Simulation summary

Ba<sub>5</sub>B<sub>3</sub>O<sub>9</sub>F [#62], calculated at 300 K by r²SCAN -> cubic forces at classical thermal displacements percent of harmonic 15, four phonon percent of heat carrying phonons scattering 13, tunnelling percent of conductivity 40
Ca4As2S [I-42d], at 600 K by r²SCAN -> cubic forces at classical thermal displacements percent of harmonic 24, four phonon percent of heat carrying phonons scattering 26, tunnelling percent of conductivity 38
ordered Ba<sub>0.5</sub>Ca<sub>0.5</sub>Te<sub>2</sub> [#125], calculated at 300 K by r2SCAN+rVV10 -> cubic forces at classical thermal displacements percent of harmonic 23, four phonon percent of heat carrying phonons scattering 8, tunnelling percent of conductivity 8
ZnBe2S3 [Fdd2], at 600 K by r²SCAN -> cubic forces at classical thermal displacements percent of harmonic 23, four phonon percent of heat carrying phonons scattering 10, tunnelling percent of conductivity 5
Gd<sub>2</sub>GeO<sub>5</sub> [#14], calculated at 600 K by r²SCAN -> cubic forces at classical thermal displacements percent of harmonic 21, four phonon percent of heat carrying phonons scattering 19, tunnelling percent of conductivity 45
AlTaO4 [Pnc2], at 300 K by r²SCAN -> cubic forces at classical thermal displacements percent of harmonic 12, four phonon percent of heat carrying phonons scattering 3, tunnelling percent of conductivity 6
ordered Ba<sub>0.25</sub>Sr<sub>0.75</sub>S [#65], calculated at 300 K by r2SCAN+rVV10 -> cubic forces at classical thermal displacements percent of harmonic 18, four phonon percent of heat carrying phonons scattering 7, tunnelling percent of conductivity 2
SrMo2O2(P2O7)2 [P21/c], at 600 K by r2SCAN+U -> cubic forces at classical thermal displacements percent of harmonic 19, four phonon percent of heat carrying phonons scattering 34, tunnelling percent of conductivity 55